tetragonal CaTiO3 in I4/mcm was studied in r²SCAN, where its calculated E$_g$ equals 2.7 eV. In the lab, CaTiO3 (Pnma) shows a band gap of 3.6 eV (approximate).